Computed values

Task: estimate the DFT (PBE) result for Cr substituting for Mo (site 1 of 2) in MoN [P63/mmc] (1 in 16) (remark: doubtful).
Answer: average DOS within approximately ±0.4 eV of the Fermi level 0.464 states/eV per atom

Q: What does DFT (PBE) give for Ta<sub>6</sub>ZrC<sub>7</sub> [C2/m, #12]?
A: The average DOS within approximately ±0.4 eV of the Fermi level is 0.306 states/eV per atom.

Q: What does DFT (PBE) give for cubic CoSe<sub>2</sub> [Pa-3, #205]?
A: The average DOS within approximately ±0.4 eV of the Fermi level is 0.584 states/eV per atom, the spin polarisation near the Fermi level is 13.06 % and the largest atomic spin magnetic moment is 0.711 Bohr magnetons.

Q: What does DFT (LDA) give for WTaN<sub>2</sub> [Imm2, #44]?
A: The average DOS within approximately ±0.4 eV of the Fermi level is 0.371 states/eV per atom.

Task: estimate the DFT (r2SCAN) result for InZr<sub>2</sub>C MAX phase.
Answer: average DOS within approximately ±0.4 eV of the Fermi level 0.291 states/eV per atom

Task: estimate the AM05 result for a neutral Ru vacancy in hcp Ru [P63/mmc] (36-atom cell).
Answer: average DOS within approximately ±0.4 eV of the Fermi level 0.833 states/eV per atom

Q: What does DFT (LDA) give for O replacing C (OC) (next to 3 Nb and 2 Ta) in ordered Ta<sub>0.5</sub>Nb<sub>0.5</sub>C [P-6m2, #187] (25% O doping)?
A: The average DOS within approximately ±0.4 eV of the Fermi level is 0.524 states/eV per atom.

Q: What does DFT (r2SCAN) give for Sb substituting for Si (site 2 of 2) in PtPdSi2 [Pmn21] (6.25% Sb)?
A: The average DOS within approximately ±0.4 eV of the Fermi level is 0.268 states/eV per atom.

Q: What does DFT (PBEsol) give for Ta replacing vanadium (Ta<sub>V</sub>) in rutile VO<sub>2</sub> [P4<sub>2</sub>/mnm, #136] (sublattice concentration 1/8)?
A: The average DOS within approximately ±0.4 eV of the Fermi level is 0.467 states/eV per atom, the spin polarisation near the Fermi level is 76.35 %, the net spin magnetic moment per cell is 7.982 Bohr magnetons and the largest atomic spin magnetic moment is 1.205 Bohr magnetons.

Q: What does DFT (PBEsol) give for a neutral Li-site vacancy (VLi) (14-fold site) in GaLi<sub>2</sub> [Cmcm, #63] (36-atom supercell)?
A: The average DOS within approximately ±0.4 eV of the Fermi level is 0.264 states/eV per atom.

Task: estimate the LAK result for Sb substituting for As in Rh2As [Fm-3m] (12.5% Sb).
Answer: average DOS within approximately ±0.4 eV of the Fermi level 0.372 states/eV per atom

Q: What does DFT (r2SCAN) give for Mo replacing Nb (MoNb) in NbTaHfC<sub>3</sub> [I4mm, #107] (sublattice concentration 1/5)?
A: The average DOS within approximately ±0.4 eV of the Fermi level is 0.291 states/eV per atom.

Task: estimate the optB88-vdW result for a neutral Ge-site vacancy (VGe) (next to 4 Si) in SnSi<sub>2</sub>Ge<sub>3</sub> [P3m1, #156] (24-atom supercell).
Answer: average DOS within approximately ±0.4 eV of the Fermi level 0.225 states/eV per atom

Q: What does DFT (PBEsol) give for Ag replacing Mg (AgMg) in WMg [Cmmm, #65] ((010)-oriented, in-plane biaxial strain of -1%, 1 of 18 sites doped)?
A: The average DOS within approximately ±0.4 eV of the Fermi level is 0.579 states/eV per atom.

Task: estimate the r2SCAN+D3(BJ) result for MoTaS<sub>4</sub> [C2/m, #12].
Answer: average DOS within approximately ±0.4 eV of the Fermi level 0.434 states/eV per atom

Task: estimate the DFT (PBEsol) result for Rh<sub>3</sub>Hf<sub>3</sub>SiGe<sub>2</sub> [P-6, #174].
Answer: average DOS within approximately ±0.4 eV of the Fermi level 0.550 states/eV per atom